Computed values

Formula  Symmetry  Functional  non-dissociative H2 adsorption energy with the r2SCAN functional [eV]
orthorhombic calcium magnesium silicide Ca3Mg4Si4(100)  Immm  r²SCAN  -0.09